Computed values

LDA predicts that a two-dimensional structure of ordered Al0.5In0.25Ga0.25Te0.25Se0.75 (under an in-plane biaxial strain of -1%) (remark: doubtful) has an electron affinity of 4.12 eV. LDA gives orthorhombic GaAl2N3 (Immm) a volume of 8.5 Å³ per atom. GGA-PBE gives rhombohedral ordered In0.5GaAl0.5O3 (R3) a bulk modulus of 185 GPa. GGA-PBEsol predicts that monoclinic NiAg11Sn3Sb (Pm) (biaxial ε∥ = -1%, (100) plane) has a volume of 17.7 Å³ per atom.